1. orthorhombic TiSi (titanium monosilicide) [Cmcm]: DFT-r2SCAN electronic density of states at the Fermi level N(EF) 0.31 per eV per atom
2. orthorhombic Ca₂NiIrN₂ [Pmmm]: DFT-r2SCAN electronic density of states at the Fermi level N(EF) 0.38 per eV per atom